At the PBE0 level, Cd₅PbTe₂S₄ (P1) (remark: doubtful: it includes the strain energy of another functional's geometry) shows an energy of mixing from PbCd5S6 and PbCd5Te6 in the R3 structure of 9.165 meV/atom. According to DFT-LDA, PbCd5Te5S (R3) (remark: doubtful: it includes the strain energy of another functional's geometry) has an energy of mixing from PbCd5S6 and PbCd5Te6 in the R3 structure of 16.88 meV/atom.